Simulation summary

formula	symmetry	case	functional	volume [Å³/atom]
SrMgBeN$_2$	I4mm	-	MACE-MPA-0 (machine-learned potential)	14.6
HfSn3SSe7	P3m1	-	r2SCAN+D3(BJ)	25.6
Ga$_4$Al$_3$P$_3$Sb$_4$	R3m	-	r2SCAN+D4	24.9
Rb$_2$Po	I4/mmm	-	GGA-PBEsol	53.3
TiSnTaSe$_6$	P3m1	biaxial ε$_∥$ = -1%, (10-10) plane	HSE06+D3(BJ)	21.4
Nb3Pd	Pm-3n	-	DFT-LDA	16.6
GaAlPSb	Pmm2	-	r2SCAN+SOC	24.5
Mg$_2$YPd$_3$	P4/mmm	-	OFR2	17.4
LiYPdPb	F-43m	-	SevenNet-0 (machine-learned potential)	20.1
Sc$_3$Bi$_2$AgSe$_8$	R3m	-	r2SCAN+D3(BJ)-ATM+SOC	27.3
In$_2$Ga$_2$STe$_3$	P3m1	biaxial ε$_∥$ = +3%, (0001) plane	rVV10	33.2
Pt$_2$Ge	I4/mmm	-	GGA-PBEsol	16.4